Simulation summary

Mo3Nb2Ta in P4/mmm, (101)-oriented surface, 12.1 Å slab
functional: v2-sregTM
work function: 3.82 eV

SnSc3O in C2/m, Bi-for-Sn substitution, 1 in every 6 substituted
functional: DFT-PBEsol
substitution energy: 0.77 eV